Simulation summary

Task: estimate the r²SCAN on HSE06 geometries result for Mg on Al's site next to a vacancy of N in wurtzite AlN in P63mc (charge +1, spin 1/2, about Cs symmetry, nucleus: Al with 3 N at 1.83 to 1.85 Å, with the most spin, mean of 2 alike) (remark: the isotropic part lacks core polarization).
Answer: isotropic ²⁷Al hyperfine coupling a 73.1 MHz and axial ²⁷Al hyperfine coupling b (A∥ = a + 2b) 13.5 MHz

Task: estimate the r²SCAN on HSE06 geometries result for N at the O position adjacent to a vacancy on the Al sublattice (NO–VAl) in θ-Al2O3 (charge -3, spin 1/2, on the Al site with 4 O at a mean 1.77 Å and the O site with 3 Al at a mean 1.83 Å, about Cs symmetry, nucleus: Al with 5 O at 1.87 to 2.06 Å and 1 N at 1.92 Å, 1.92 Å from the atom with the most spin, mean of 2 alike) (remark: the isotropic part lacks core polarization).
Answer: isotropic ²⁷Al hyperfine coupling a -31.1 MHz and axial ²⁷Al hyperfine coupling b (A∥ = a + 2b) 2.12 MHz